Computed values

a search for surface states (r²SCAN) run on B4O8Th [C2/c] (remark: may differ on a face or cut of like energy) finished: calculated reach of empty surface states into the gap = 0.20 eV, calculated reach of filled surface states into the gap = 0.40 eV, calculated part of the gap that surface states fill = 0.60 eV
a search for surface states (r²SCAN) run on N2OTi2 [P1] (remark: may differ on a face or cut of like energy; a learned potential puts a cut that couldn't be used 0.44 J/m² lower) finished: calculated reach of empty surface states into the gap = 0.00 eV, calculated reach of filled surface states into the gap = 0.71 eV, calculated part of the gap that surface states fill = 0.71 eV
a search for surface states (r²SCAN+rVV10) run on LuPrSe3 [Pnma] (remark: may differ on a face or cut of like energy; 4f levels left out) finished: calculated reach of empty surface states into the gap = 0.01 eV, calculated reach of filled surface states into the gap = 0.18 eV, calculated part of the gap that surface states fill = 0.19 eV
a search for surface states (r²SCAN) run on pseudowollastonite-type O3SiSr finished: calculated reach of empty surface states into the gap = 0.07 eV, calculated reach of filled surface states into the gap = 0.70 eV, calculated part of the gap that surface states fill = 0.78 eV
a search for surface states (r²SCAN) run on AlGaO4Zn [Imma] (remark: may differ on a face or cut of like energy) finished: calculated reach of empty surface states into the gap = 0.32 eV, calculated reach of filled surface states into the gap = 0.51 eV, calculated part of the gap that surface states fill = 0.83 eV
a search for surface states (r²SCAN+rVV10) run on Ga2PSb [I-42d] (remark: may differ on a face or cut of like energy) finished: calculated reach of empty surface states into the gap = 0.33 eV, calculated reach of filled surface states into the gap = 0.00 eV, calculated part of the gap that surface states fill = 0.33 eV
a search for surface states (r²SCAN+rVV10) run on rock-salt PbSe [Fm-3m] finished: calculated reach of empty surface states into the gap = 0.00 eV, calculated reach of filled surface states into the gap = 0.00 eV, calculated part of the gap that surface states fill = 0.00 eV
a search for surface states (r²SCAN+rVV10) run on CdTe3Zn2 [Cc] (remark: may differ on a face or cut of like energy) finished: calculated reach of empty surface states into the gap = 0.00 eV, calculated reach of filled surface states into the gap = 0.00 eV, calculated part of the gap that surface states fill = 0.00 eV